| crystal | space group | case | method | remark | result | experiment |
|---|---|---|---|---|---|---|
| Hf$_{2}$SSe$_{3}$ | P3m1 | neutral interstitial S (S$_{i}$), biaxially strained by -2% in the (0001) plane, cell of 24 atoms | DFT (PBE) | - | calculated ε(lowest unoccupied) − ε(highest occupied) 0.142 eV | - |
| MgZnBr$_{4}$ | C2/m | - | PBE+D3(BJ) | doubtful | harmonic average of the effective mass of holes over crystal directions 1.074 m0 | - |
| HfZrTi$_{2}$O$_{8}$ | Cmm2 | vanadium atom occupying a Ti lattice site (site 1 of 2), 25% V doping | DFT (r2SCAN) | - | lattice constant a 6.641 angstrom; b-axis lattice constant 6.669 angstrom; cell parameter along the c axis 6.203 angstrom; average of the 6 shortest interatomic distances from the doping site 1.957 angstrom; ΔV/V (per-atom volumes) -0.776 % | - |
| BaTiO$_{3}$ | Pm | neutral interstitial O (O$_{i}$), biaxially strained by -1% in the (001) plane, supercell of 30 atoms, pure-element chemical potentials | DFT (PBEsol) | - | E$_{f}$ 1.7 eV | - |
| AlPS$_{3}$ | - | atomically thin sheet | RPBE | doubtful: it includes the strain energy of another functional's geometry | formation energy per atom -0.4 eV atom⁻¹ | - |
| WMoO$_{6}$ | Pmn2$_{1}$ | atomically thin sheet, 2-layer-thick film | rev-vdW-DF2 | - | harmonic average of the effective mass of holes over crystal directions 1.213 m0 | - |
| SrZn2Sb2 | P-3m1 | neutral Sb vacancy, 30-atom cell | PBE+D3 | - | DOS within ~0.4 eV of E$_{F}$ 0.139 states/eV per atom | - |
| InN | - | (11$\bar{2}$0) surface, 7.0 Å thick | PBE+D4 | - | calculated lowest direct bandgap 0.679 eV | bulk InN (P63mc): band gap 0.7 eV (approximate) |
| rock-salt InP | - | (110) surface, 7.8 Å thick | PBE+SOC | - | DOS within ~0.2 eV of E$_{F}$ 0.350 states/eV per atom | - |
| MoSSe | P3m1 | neutral Se monovacancy (VSe) (site 2 of 4), 36-atom supercell, referenced to the pure elements | PBE+D3(BJ) | - | E$_{f}$ 2.8 eV | - |
| PtAu | P4/mmm | (110) surface, 6.0 Å thick | PET-OMAD-S (machine-learned potential) | - | specific surface energy 1.6 J/m2 | - |
| LaSi$_{2}$NbO$_{8}$ | I$\bar{4}$m2 | (100) surface, 10.4 Å thick | DFT (PBE) | - | specific surface energy 0.3 J/m2 | - |